Simulation summary

Compound, Space group, Functional, Result
Gd2Os2I, #187, r2SCAN, enthalpy of formation -0.62 eV/atom
BaScCu8, #191, r2SCAN, crystallographic density Dx 6.37 g/cm³; crystal binding energy relative to isolated atoms 3.73 eV/atom; DOS at the Fermi level 0.389 per eV per atom